Al2GaPAs2 [P1] / PBEsol / mass density: 3.834 g/cm3 / mean nearest-neighbor separation: 2.407 angstrom / unit cell dimension a: 6.861 angstrom / unit cell dimension b: 6.861 angstrom / unit-cell edge length c: 9.703 angstrom / mean nearest-neighbour (NN) distance of gallium for a coordination number of 4: 2.424 angstrom